First-principles data

Task: estimate the r2SCAN+rVV10 result for BaCaBi3 in Pnna.
Answer: ρ × λ (worst axis) 103 ×10⁻¹⁶ Ω m²

Q: What does r2SCAN+rVV10 give for Sn₂SbSe in P4/mmm?
A: The n(Sn 5s) per atom summed over filled states is 1.7, the occupied Sn 5s band centre relative to E_F is -6.64 eV, the n(Sn 5p) per atom summed over filled states is 2.1, the n(Sb 5s) per atom summed over filled states is 1.6, the occupied Sb 5s band centre relative to E_F is -9.48 eV and the n(Sb 5p) per atom summed over filled states is 3.4.